Computed values

hexagonal Hf3Ti3Ge2B (No. 189)
functional: r²SCAN
density: 9.33 g/cc
decomposition energy ΔEd (compound minus competing phases): -4 meV atom⁻¹
crystal binding energy relative to isolated atoms: 5.93 eV/atom
DOS at EF: 0.47 per eV per atom

trigonal MgBr2(0001)/hexagonal InGaO3(0001) stack
functional: r2SCAN+rVV10
work of interfacial separation: 0.190 J/m²
shortest interatomic distance across the interface: 3.26 Å
interface dipole (ID): -0.166 eV

Mo(110)/Al-terminated γ-LiAlO2-type LiAlO2(101)
functional: r2SCAN+rVV10 with HSE06 band edges
n-type Schottky barrier: 2.89 eV

Ta(110)/rock salt-type ZrN(001)
functional: r2SCAN+rVV10
work of separation (WoS): 3.32 J/m²
W_adh (upper limit 2 × metal surface energy): 3.32 J/m²
wetting angle θ: 80.8 degrees
equilibrium interfacial distance d0: 2.19 Å

MgTi3N (Pm-3m), (111) surface
functional: r²SCAN
γ_surf: 2.16 J/m²

hexagonal WB2(0001)/4H SiC(0001)A stack
functional: r2SCAN+rVV10
shortest interatomic distance across the interface: 2.26 Å

rhombohedral RbHoS2(10-14)/tetragonal SrS2(112) stack
functional: r2SCAN+rVV10
work of interfacial separation: 0.640 J/m²
shortest interatomic distance across the interface: 2.78 Å
interface dipole (ID): -0.616 eV

α2-Ti3Al(10-10) contact on cubic CuI(100), fit 2
functional: r2SCAN+rVV10 with HSE06 band edges
remark: this method failed a lab check: a barrier's change between two metals on one substrate
n-type Schottky barrier: 0.994 eV
p-type Schottky barrier: 1.56 eV